Calculated properties

crystal & system & functional & remark & result \\
\hline
reaction IrCl(CO)3* → Ir(CO)3* + Cl* on Si-terminated IrSi(011) (axes b < a < c) precovered with 3.8 N(CH3)2 per nm² & in-plane cell area 1.57 nm² & RPBE//rev-vdW-DF2 & it may split as it lands; the reactant is unbound in this method, so this means little & activation barrier relative to the adsorbed reactant 0.09 eV \\
reaction HI* → H* + I* on Ru(0001) precovered with 1.3 cod per nm² & 1.59 nm² cell, cod: 1,5-cyclooctadiene & optB88-vdW//rev-vdW-DF2 & the same calculation in rev-vdW-DF2 missed its lab check on clean surfaces' barriers; the saddle is mainly another motion than the bond's breaking & activation barrier relative to the adsorbed reactant 0.22 eV; reverse activation barrier from the separately adsorbed products 2.56 eV \\
reaction IrCp(CO)2* → Ir(cyclo[CCHCHCHCH])(CO)2* + H* on Ir(111) precovered with 5.6 CO per nm² & in-plane cell area 1.61 nm² & optB88-vdW//rev-vdW-DF2 & the same calculation in rev-vdW-DF2 missed its lab check on clean surfaces' barriers; an adsorbate's ring lies on the surface, and has nearly left its metal & activation barrier relative to the adsorbed reactant 0.75 eV \\
the reaction cyclo[C(CHCH)CCCHCH]* → CHCHCCHCHCC* on Al-terminated NiAl(100) & - & rev-vdW-DF2 & this method missed its lab check & activation barrier relative to the adsorbed reactant 1.84 eV \\
reaction Si3H8* → SiH3SiH2* + SiH3* on Ni/Si-terminated NiSi(111) precovered with 1.9 (EtCp) per nm² & in-plane cell area 1.54 nm² & r2SCAN+rVV10//rev-vdW-DF2 & the same calculation in rev-vdW-DF2 missed its lab check on clean surfaces' barriers; the barrier may be too high, as the path starts above the reactants' lowest state; the saddle has no imaginary mode on a rigid slab; an earlier saddle may be higher & activation barrier relative to the adsorbed reactant 0.78 eV; reverse activation barrier from the separately adsorbed products 2.20 eV; energy of the activated complex relative to the reactant in the gas phase -0.01 eV \\
reaction Al(EtCp)Cl2* → AlCl2* + (EtCp)* on Al-terminated Ni2Al3(10-11) & - & r2SCAN+rVV10//rev-vdW-DF2 & the same calculation in rev-vdW-DF2 missed its lab check & activation barrier relative to the adsorbed reactant 0.46 eV; energy of the activated complex relative to the reactant in the gas phase -2.02 eV \\
SiHCl3* → SiCl3* + H* on Si-terminated NiSi2(111) with 15.6 Si/nm² preadsorbed & in-plane cell area 1.15 nm² & RPBE//rev-vdW-DF2 & the reactant is unbound in this method, so this means little & activation barrier relative to the adsorbed reactant 0.96 eV \\
reaction AlCl3* → AlCl2* + Cl* on Al-terminated θ-CuAl2(001) precovered with 1.1 iPr-amd per nm² & 1.83 nm² cell, iPr-amd: N,N'-diisopropylacetamidinate & optB88-vdW//rev-vdW-DF2 & the same calculation in rev-vdW-DF2 missed its lab check on clean surfaces' barriers & activation barrier relative to the adsorbed reactant 0.26 eV; energy of the activated complex relative to the reactant in the gas phase -1.90 eV \\
the reaction CH3CH2OH* → CH3CH2O* + H* on Rh(111) precovered with 1.9 (MeCp) per nm² & 1.57 nm² cell & r2SCAN+rVV10//rev-vdW-DF2 & the same calculation in rev-vdW-DF2 missed its lab check on clean surfaces' barriers; the slab's lower magnetic state isn't used & activation barrier relative to the adsorbed reactant 0.65 eV; reverse activation barrier from the separately adsorbed products 0.93 eV \\
cleavage of adsorbed diethylaluminum cyclopentadienyl into Al(C2H5)(Cp)* and C2H5* on the Al/Co-terminated (110) surface of CoAl & - & rev-vdW-DF2 & this method missed its lab check; an adsorbate's ring lies on the surface, and has nearly left its metal; the program warned about an electronic state; the top lies below the separated reactants or products & activation barrier relative to the adsorbed reactant -0.03 eV \\
the reaction Mo((CH3)3CN)2Cl2* → Mo((CH3)3CN)2Cl* + Cl* on Mo(110) precovered with 6.8 Cl per nm² & 1.75 nm² cell & optB88-vdW//rev-vdW-DF2 & the same calculation in rev-vdW-DF2 missed its lab check on clean surfaces' barriers; a ligand has nearly left the adsorbed molecule; an earlier saddle may be higher & activation barrier relative to the adsorbed reactant 0.26 eV \\
the reaction CH2OH* → HCHO* + H* on Al/Ru-terminated RuAl(110) & - & rev-vdW-DF2 & this method missed its lab check & activation barrier relative to the adsorbed reactant 0.69 eV \\